First-principles data

orthorhombic ScLiGaAl (No. 47) by SevenNet-l3i5 (machine-learned potential) (remark: doubtful: it relaxed to a cell whose proportions differ from the given one's by over 8%; without LO-TO splitting) -> maximum zone-center phonon frequency (no LO-TO splitting) 381 cm-1
tetragonal Cs<sub>2</sub>ZnCl<sub>5</sub> (No. 123) by r2SCAN+SOC -> calculated E<sub>g</sub> 0.00 eV
Al6BSb7 (R3m) by DFT (PBEsol) -> lowest Γ-point phonon frequency excluding acoustic modes (imaginary reported as negative) 28.35 cm-1
hexagonal YZnGa (No. 186), under an applied pressure of 4 GPa by HSE06 hybrid DFT -> average DOS within approximately ±0.2 eV of the Fermi level 0.105 states/eV per atom